Within vdW-DF-cx, CsNbO$_{3}$ (#160) is found to have a CBM effective mass of 1.69 m_e. Within r²SCAN, SiSn (#82) (remark: doubtful) is found to have a CBM effective mass of 0.26 m_e. Within r2SCAN+rVV10, Be2Zn5S7 (R3m) (+1% biaxial strain in the (0001) plane) is found to have a CBM effective mass of 0.26 m_e. Within rVV10, C$_{28}$H$_{32}$ZnO$_{9}$ (#5) (remark: doubtful: the cell isn't fully relaxed) is found to have a CBM effective mass of 2.82 m_e.